We ran r2SCAN+D3(BJ) on a freestanding sheet of InGaSeTe [#186] (thickness of 2 layers) (remark: doubtful) and found that its CBM depth below vacuum is 4.46 eV.
We ran DFT-LDA on the (11-20) surface of ZnAlAsS [R3m] (5.9 Å film) and found that its CBM depth below vacuum is 4.43 eV.
When the (11-20) surface of Al2C [P63/mmc] (9.3 Å film) is calculated with MS-B86bl, the CBM depth below vacuum is 3.97 eV.
When the (010) surface plane of Sr₂CdTeO₆ [#12] (thickness t = 5.7 Å) is calculated with HSEsol, the CBM depth below vacuum is 4.14 eV.
When the (010) surface of Lu2Si2O7 [P21/c] (10.6 Å film) is calculated with r2SCAN+rVV10, the CBM depth below vacuum is 2.47 eV.
When the (110) surface plane of Ba₂Ti₃Se₈ [#12] (thickness t = 6.6 Å) is calculated with sX-LDA, the CBM depth below vacuum is 3.91 eV.
We ran r2SCAN meta-GGA on the (110) surface plane of LaInPo₂ [#38] (thickness t = 9.7 Å) and found that its CBM depth below vacuum is 3.22 eV.
When the (010) surface plane of CuHgSI [#33] (thickness t = 12.5 Å) is calculated with DFT (PBEsol), the CBM depth below vacuum is 4.31 eV.